Computed values

transition-state theory on rev-vdW-DF2//r2SCAN+rVV10 predicts that the reaction O-H* + Ru(EtCp)2 → O-Ru(EtCp)* + EtCpH (Ru(EtCp)2 = bis(ethylcyclopentadienyl)ruthenium) at a full inhibitor layer of dichlorodimethylsilane (bound by SiMe2Cl2 + H* → SiC2H6Cl* + HCl; 2.8 per nm²) on OH-terminated amorphous SiO2 (4.1 OH nm⁻²) (cell footprint 1.45 nm², gas pressure set to 10 Pa) (remark: not checked against measurements; one patch of a glass that a learned potential made; the slab has a lower form; with estimated vibrations) has an Arrhenius E_a of the reaction from the adsorbed state at 250 °C of 2.30 eV, a log k (base 10, k in s⁻¹) for the surface reaction from the adsorbed state at 250 °C of -11.0, a common logarithm of the rate coefficient for the reverse process (per second) at 250 °C of 9.8, an activation energy from the local Arrhenius slope for gaseous product desorption at 250 °C of 0.63 eV, a log10 of the desorption rate constant of the gaseous product in s⁻¹ at 250 °C of 11.7 and a log10 of the reactive uptake coefficient at 250 °C of -25.0.
transition-state theory on ωB97M-V//r2SCAN+rVV10 gives the reaction [CHO2]* + HfCl4 → Cl* + [CHO2]HfCl3 at a full inhibitor layer of HCOOH (bound by HCOOH + NH2* → CHO2* + NH3; 4.3 per nm²), less one molecule per cell, on amorphous Si3N4 with 4.3 NH2 and 4.3 NH per nm² (1.16 nm² cell, gas at 10 Pa) (remark: not checked against measurements; an unconfirmed saddle; its edge-sharing tetrahedra may be unusually reactive; one patch of a glass that a learned potential made; the slab has a lower form; with estimated vibrations) an Arrhenius E_a of the reaction from the adsorbed state at 250 °C of 1.29 eV, a log k (base 10, k in s⁻¹) for the surface reaction from the adsorbed state at 250 °C of 0.7, a common logarithm of the rate coefficient for the reverse process (per second) at 250 °C of 7.2 and a log10 of the reactive uptake coefficient at 250 °C of -2.0.